Calculations on a complex of Ti substituting for Mg and an O-site vacancy in magnesium monoxide [Fm3̄m] (charge -1, spin 3/2, about C4v symmetry, nucleus: Ti with 5 O at 2.23 to 2.36 Å, part of the defect and with the most spin) with DD-PBE0 on HSE06 geometries (remark: transition-metal guests' couplings missed their lab check; much of the isotropic part may be the PAW potential's error; the orbital term is left out, and may be large) yield a ⁴⁷Ti Fermi contact term a_iso of 20.5 MHz.
With DFT (r2SCAN), we obtain for a missing arsenic atom near the interface of In₀.₅Ga₀.₅As coherently grown on InP(001) (6.6 Å into the In0.5Ga0.5As from interface 1, at a site bonded to 2 Ga + 2 In, Fermi level at the VBM of In0.5Ga0.5As, against grey As) (remark: one site in one model; the defect moves or rebonds away from this site; not converged with the cell's size; not checked against measurements) a formation energy of the defect with charge q = -3 of 4.89 eV.
Calculations on the gas-phase protolysis MoI4 + HN(CH3)2 → Mo(N(CH3)2)I3 + HI with transition-state theory with Eckart tunneling on PW6B95-D3(BJ)//ωB97X-D3(BJ) (remark: the same calculation in ωB97M-V missed its lab check on rates) yield a log10 of the high-pressure-limit rate constant (cm³ molecule⁻¹ s⁻¹) at 100 °C of -19.5, a log10 of the high-pressure-limit rate constant (cm³ molecule⁻¹ s⁻¹) at 200 °C of -18.3, a log10 of the high-pressure-limit rate constant (cm³ molecule⁻¹ s⁻¹) at 300 °C of -17.5 and a log10 of the high-pressure-limit rate constant (cm³ molecule⁻¹ s⁻¹) at 400 °C of -16.8.
With ωB97M-V/SMD//B3LYP-D4, we obtain for the aqueous cleavage of the Si-H bond of SiF3-H by F⁻ with NH4⁺ (with 3 extra water molecules treated explicitly, 1 mol L⁻¹ preassembled etchant, via an associative pathway) (remark: this method missed its lab check) a Δ‡G at 25 °C (greatest increase from the reactants or any preceding local minimum) of 67.7 kJ/mol and a lg(k/s⁻¹) per bond from Eyring theory at 25 °C and c(preassociated etchant) = 1 mol/L of 0.9.
With optB86b-vdW on r²SCAN geometries, we obtain for Ga diffusion by exchange with a vacancy in ruthenium monosilicide [Pm3̄m] (Ru-site substitutional–vacancy pair, vacancy also on the Ru site) (remark: not checked against measurements; activation energies built on it missed their lab check) a barrier to long-range 3D migration of 3.35 eV and an energy of the highest solute–vacancy exchange transition state above the lowest-energy solute–vacancy pair of 3.35 eV.
With DFT (PBEsol), we obtain for Sn 5-atom cluster on dimerized Si(100)-(2×1) carrying a single H on every dimer atom (unreacted with the surface) (remark: the same calculation in r2SCAN+rVV10 missed its lab check; rests on an intact structure that is metastable against reacting with the surface; the flat form isn't level) a heaped or upright minus flat-lying energy difference of -1.18 eV.
Calculations on a freestanding (010)-oriented brookite (Pbca) TiO₂ film 6 cation layers thick (hkl in the 9.2 × 5.4 × 5.1 Å cell setting, 2 HF/47 Å² adsorbed on each face) with r²SCAN+rVV10 (remark: not checked against measurements; sensitive to the arrangement of H) yield an interplanar spacing of cation planes 1 and 2, indexed from the surface with the higher vacuum energy level of 2.722 Å, an interplanar spacing of cation planes 2 and 3, indexed from the surface with the higher vacuum energy level of 2.729 Å, an interplanar spacing of cation planes 3 and 4, indexed from the surface with the higher vacuum energy level of 2.718 Å, an interplanar spacing of cation planes 4 and 5, indexed from the surface with the higher vacuum energy level of 2.729 Å and an interplanar spacing of cation planes 5 and 6, indexed from the surface with the higher vacuum energy level of 2.723 Å.
With r²SCAN ΔSCF on HSE06+D3(BJ) geometries, we obtain for an O atom (bonded to 4 Hf at 2.10 to 2.40 Å; 2.5 Å from the defect's centre; 3.1 Å into the amorphous HfO2 from the interface) at an O vacancy (charge 0; 4.2 Å into the amorphous HfO2 from the interface) in a stack of amorphous HfO2 on monolayer WSe2 (remark: atoms' shifts narrowly missed their lab check; one small model of the interface) an O 1s core-level shift relative to the same atom in the defect-free structure of 0.04 eV.
Calculations on an F atom (bonded to B, and to Hf of the surface; F-B 1.45 Å, F-surface Hf 2.29 Å) of intact adsorbed BF3 on clean monoclinic HfO₂(001) surface (coverage = 0.95/nm2) with r²SCAN on r²SCAN+rVV10 geometries (remark: the surface is metastable, as it has a lower form; partly dissociated, with a bond stretched by over 18%; at best metastable, as a reacted form is lower; a bond of the surface opens) yield an atoms-in-molecules (AIM) charge on F in the ground state of -0.82 e, a F Bader charge (core-hole state, incl. hole charge) of -0.03 e and an increase in the adsorbate's Bader electron population with the core hole (an overestimate of the charge transfer) of 0.18.
With DD-r²SCAN, we obtain for interstitial C in α-Al2O3 [R-3c] (in its lowest form at each charge) (remark: a doubtful state; not checked against measurements) a V_rel (q = -1, E_F = VBM) of 12.1 Å³ and a ΔV_rel (q = -1, E_F = E_C) of 4.0 Å³.
Calculations on heavily Si-doped γ-InSe (R3m), [Si] = 1.1×10²¹ cm⁻³ (6.25% of In sites) (bulk layered crystal, periodic array of neutral dopants, site beside 3 Se and 1 In (in its layer's upper half, along z), at the undoped r2SCAN+rVV10 lattice, a competing form, moved to the site beside 3 Se and 1 In (in its layer's lower half, along z), site symmetry 3m) with r²SCAN+rVV10 (remark: not checked against measurements) yield a total energy relative to the favored structure with 3m site symmetry of 0.00 eV, an average Si nearest-neighbor distance of 2.445 Å, a min. NN distance of Si of 2.366 Å, a length of the longest bond between silicon and its nearest neighbours of 2.681 Å and a deviation of the silicon position from the ideal site of 0.14 Å.
Calculations on P on a Cu site at the metastable structure of the coincident-site interface of θ-CuAl₂(001) (Al termination) with WC-type TaN(0001) (Ta termination) (interfacial solute density of one atom per 1.08 nm², 3:15 surface cells in coincidence at 15°, TaN side strained by 0.1% and -3.7%) with DFT (r2SCAN) (remark: this method missed its lab check; an idealized interface, with no sites tried inside the TaN; the clean interface may be only metastable; the fracture surfaces are metastable; a lower, rearranged form isn't counted; the host has moments that may be an artifact; the conductor would break within itself first) yield a Rice-Wang change in work of separation per solute atom, solute on the CuAl₂ fracture surface (negative if embrittling) of -0.43 eV and a change in ideal work of separation per unit area on solute segregation, solute remaining on the CuAl₂ surface of -0.06 J m-2.